Simulation summary

A Co atom (in a molecule with no bond to the surface; bonded to 5 C and Co; one of 2 alike) of intact adsorbed dicobalt hexacarbonyl tert-butylacetylene on β-Si3N4(0001) surface with 6.0 NH2 and 6.0 NH groups per nm² (areal coverage of 0.67 per square nanometer) was studied in r2SCAN ΔSCF on r2SCAN+rVV10 geometries (remark: not checked against measurements; less sure for a transition metal in a compound), where its initial-state part of the Co 2p3/2 shift (relative to Co bonded to 5 C and Co in gaseous CCTBA) equals -0.22 eV.

Within r2SCAN ΔSCF on r2SCAN+rVV10 geometries, a Co atom (in C12H10Co2O6; bonded to 6 C) of reacted dicobalt hexacarbonyl tert-butylacetylene (rearranged) on bare AlN(10-10) surface (areal coverage of 0.59 per square nanometer) (remark: not checked against measurements; other products may be lower; less sure for a transition metal in a compound) is found to have an initial-state part of the Co 2p3/2 shift (relative to Co bonded to 5 C and Co in gaseous CCTBA) of 0.09 eV.